Computed values

C-type Y₂O₃ (111) surface | r2SCAN+U (remark: with the H2O and NH3 split) | H₂O adsorption energy minus NH₃ adsorption energy on a metal/metalloid cation: -0.96 eV